Calculated properties

formula	system	theory	remark	result
gaseous WHF4	name: tetrafluorohydridotungsten	ωB97M-V//ωB97X-D3(BJ)	not checked against measurements	IE_v 9.69 eV; IP_ad 9.05 eV; vertical electron affinity EA_v 1.63 eV; adiabatic electron affinity EA_ad 2.37 eV; vertical electron detachment energy of the anion 2.94 eV
gaseous GaHBr	name: bromohydridogallium	PBE0-D3(BJ)//ωB97X-D3(BJ)	not checked against measurements	IE_v 8.48 eV; IP_ad 7.43 eV; vertical electron affinity EA_v 1.42 eV; adiabatic electron affinity EA_ad 1.97 eV; vertical electron detachment energy of the anion 2.37 eV
gaseous Si(iPr)3	name: triisopropylsilicon	r²SCAN-D4//ωB97X-D3(BJ)	not checked against measurements	IE_v 6.92 eV; IP_ad 5.95 eV; vertical electron affinity EA_v 0.35 eV; vertical electron detachment energy of the anion 1.39 eV
gaseous GaI	name: gallium monoiodide	CCSD(T)//ωB97X-D3(BJ)	-	IE_v 9.04 eV
gaseous IrMe(CO)3	name: tricarbonyl(methyl)iridium	ωB97M-V//ωB97X-D3(BJ)	not checked against measurements	IE_v 8.43 eV; IP_ad 8.24 eV; vertical electron affinity EA_v 1.01 eV; adiabatic electron affinity EA_ad 1.18 eV; vertical electron detachment energy of the anion 1.31 eV
gaseous Si(O)HMe	name: hydrido(methyl)oxosilicon	ωB97M-V//ωB97X-D3(BJ)	not checked against measurements	IE_v 10.25 eV; adiabatic electron affinity EA_ad 0.44 eV; vertical electron detachment energy of the anion 1.32 eV
gaseous BiH3	name: bismuth trihydride	B2GP-PLYP-D3(BJ)//ωB97X-D3(BJ)	not checked against measurements	IE_v 9.81 eV; adiabatic ionization energy (rearranged cation) 8.20 eV
gaseous POF3	name: phosphoryl fluoride	PBE0-D3(BJ)//ωB97X-D3(BJ)	not checked against measurements	IE_v 13.24 eV; IP_ad 12.32 eV; adiabatic electron affinity EA_ad 0.24 eV; vertical electron detachment energy of the anion 3.29 eV